Calculated properties

crystal	system	method	remark	result
silylation channel of the gas-phase CrO$_2$Cl$_2$ + SiH$_2$Cl$_2$ reaction leading to CrO$_2$(SiHCl$_2$)Cl + HCl	-	ωB97M-V//ωB97X-D3(BJ)	not checked against measurements; a species has a lower, rearranged form	enthalpy of reaction at 298 K 23.9 kJ mol⁻¹; Gibbs free energy of reaction at 100 °C and 1 bar 27.4 kJ mol⁻¹; Gibbs free energy of reaction at 200 °C and 1 bar 29.2 kJ mol⁻¹; Gibbs free energy of reaction at 300 °C and 1 bar 30.9 kJ mol⁻¹; Gibbs free energy of reaction at 400 °C and 1 bar 32.8 kJ mol⁻¹
the gas-phase ligand exchange PtH2(CH3)Cp + BH3 → PtH3Cp + BH2CH3	-	PW6B95-D3(BJ)//ωB97X-D3(BJ)	not checked against measurements	enthalpy of reaction at 298 K -82.5 kJ mol⁻¹
gas-phase conversion of WH(O)F$_3$ to WH$_2$(O)F$_2$ via protonolysis by H$_2$ with release of HF	-	ωB97M-V//ωB97X-D3(BJ)	this method missed its lab check on transition metals' reaction enthalpies	enthalpy of reaction at 298 K 103.1 kJ mol⁻¹; Gibbs free energy of reaction at 100 °C and 1 bar 93.0 kJ mol⁻¹; Gibbs free energy of reaction at 200 °C and 1 bar 90.7 kJ mol⁻¹; Gibbs free energy of reaction at 300 °C and 1 bar 88.5 kJ mol⁻¹; Gibbs free energy of reaction at 400 °C and 1 bar 86.5 kJ mol⁻¹
gas-phase ligand exchange Ru(dmpd)2 + AlCl3 → Ru(dmpd)Cl + Al(dmpd)Cl2	dmpd: 2,4-dimethylpentadienyl	ωB97M-V//ωB97X-D3(BJ)	not checked against measurements	enthalpy of reaction at 298 K 140.8 kJ mol⁻¹; Gibbs free energy of reaction at 100 °C and 1 bar 119.7 kJ mol⁻¹; Gibbs free energy of reaction at 200 °C and 1 bar 115.5 kJ mol⁻¹; Gibbs free energy of reaction at 300 °C and 1 bar 111.4 kJ mol⁻¹; Gibbs free energy of reaction at 400 °C and 1 bar 107.6 kJ mol⁻¹
gas-phase insertion reaction of SiHCl with GeCl$_4$ giving GeCl$_3$SiHCl$_2$	-	CCSD(T)//ωB97X-D3(BJ)	-	enthalpy of reaction at 298 K -233.5 kJ mol⁻¹
the gas-phase abstraction Pt(CH3)2(CO)2 + Cl → Pt(CH2)(CH3)(CO)2 + HCl	-	ωB97M-V//ωB97X-D3(BJ)	this method missed its lab check on transition metals' reaction enthalpies	enthalpy of reaction at 298 K -22.5 kJ mol⁻¹; Gibbs free energy of reaction at 100 °C and 1 bar -30.5 kJ mol⁻¹; Gibbs free energy of reaction at 200 °C and 1 bar -33.2 kJ mol⁻¹; Gibbs free energy of reaction at 300 °C and 1 bar -36.0 kJ mol⁻¹; Gibbs free energy of reaction at 400 °C and 1 bar -38.8 kJ mol⁻¹
gas-phase protolysis Ru(EtCp)(dmpd) + HCOOH → Ru(HCOO)(dmpd) + EtCpH	EtCpH: 1-ethylcyclopentadiene, dmpd: 2,4-dimethylpentadienyl	PW6B95-D3(BJ)//ωB97X-D3(BJ)	the same calculation in ωB97M-V missed its lab check on transition metals' reaction enthalpies	enthalpy of reaction at 298 K 152.3 kJ mol⁻¹
the gas-phase protolysis Ta(N(CH3)2)5 + N2H4 → Ta(N(CH3)2)4(NH2NH) + HN(CH3)2	-	ωB97M-V//ωB97X-D3(BJ)	this method missed its lab check on transition metals' reaction enthalpies	enthalpy of reaction at 298 K -20.2 kJ mol⁻¹; Gibbs free energy of reaction at 100 °C and 1 bar -24.6 kJ mol⁻¹; Gibbs free energy of reaction at 200 °C and 1 bar -25.5 kJ mol⁻¹; Gibbs free energy of reaction at 300 °C and 1 bar -26.5 kJ mol⁻¹; Gibbs free energy of reaction at 400 °C and 1 bar -27.4 kJ mol⁻¹
the gas-phase protolysis RhCl3 + (CH3)3CNH2 → Rh((CH3)3CNH)Cl2 + HCl	-	PBE0-D3(BJ)//ωB97X-D3(BJ)	the same calculation in ωB97M-V missed its lab check on transition metals' reaction enthalpies; a ground state's spin is unsure	enthalpy of reaction at 298 K -33.4 kJ mol⁻¹
gas-phase abstraction reaction of Sn(CH$_3$)$_4$ with NH$_2$ to give Sn(CH$_2$)(CH$_3$)$_3$ and NH$_3$	-	CCSD(T)//ωB97X-D3(BJ)	-	enthalpy of reaction at 298 K -19.1 kJ mol⁻¹
gas-phase insertion reaction of SiF$_2$ with GeH$_4$ giving GeH$_3$SiHF$_2$	-	ωB97M-V//ωB97X-D3(BJ)	-	enthalpy of reaction at 298 K -120.4 kJ mol⁻¹; Gibbs free energy of reaction at 100 °C and 1 bar -70.6 kJ mol⁻¹; Gibbs free energy of reaction at 200 °C and 1 bar -57.1 kJ mol⁻¹; Gibbs free energy of reaction at 300 °C and 1 bar -43.8 kJ mol⁻¹; Gibbs free energy of reaction at 400 °C and 1 bar -30.7 kJ mol⁻¹
gas-phase abstraction Ir(acac)3 + OH → Ir(CH3C(O)CHC(CH2)O)(acac)2 + H2O	acac: acetylacetonate	PBE0-D3(BJ)//ωB97X-D3(BJ)	the same calculation in ωB97M-V missed its lab check on transition metals' reaction enthalpies	enthalpy of reaction at 298 K -100.6 kJ mol⁻¹
gas-phase ligand-transfer reaction leading from NbBr$_5$ + Al(N(CH$_3$)$_2$)3 to Nb(N(CH$_3$)$_2$)Br$_4$ + Al(N(CH$_3$)$_2$)2Br	-	PBE0-D3(BJ)//ωB97X-D3(BJ)	not checked against measurements	enthalpy of reaction at 298 K -88.8 kJ mol⁻¹
ligand redistribution SiH(CH$_3$)$_3$(g) + SiH$_4$(g) → SiH$_2$(CH$_3$)$_2$(g) + SiH$_3$CH$_3$(g)	-	r²SCAN-D4//ωB97X-D3(BJ)	not checked against measurements	enthalpy of reaction at 298 K 4.3 kJ mol⁻¹
formation of Si(CH$_3$)$_3$(N(CH$_3$)$_2$) and AlH(CH$_3$)$_2$ by gas-phase ligand metathesis of SiH(CH$_3$)$_2$(N(CH$_3$)$_2$) with Al(CH$_3$)$_3$	-	PBE0-D3(BJ)//ωB97X-D3(BJ)	not checked against measurements	enthalpy of reaction at 298 K -2.9 kJ mol⁻¹
homogeneous gas-phase addition reaction MoO$_2$(acac)2 + CH$_3$OH → MoO(CH$_3$O)(acac)2(OH)	acac: acetylacetonate	r²SCAN-D4//ωB97X-D3(BJ) (ωB97X-V for some structures)	not checked against measurements	enthalpy of reaction at 298 K -5.9 kJ mol⁻¹